{"compound": "CoCrN2 (cobalt chromium nitride)", "space_group": "R3m, No. 160", "method": "r2SCAN", "bare conduction-electron plasma energy E_p [eV]": 3.04, "minimum unscreened plasma energy over polarizations [eV]": 2.11, "lowest plasmon energy [eV]": 10.36, "fraction of incident sunlight absorbed by an opaque specimen [%]": 48, "daylight transmission at 10 nm thickness [%]": 27, "width of the hyperbolic frequency range [eV]": 0.00}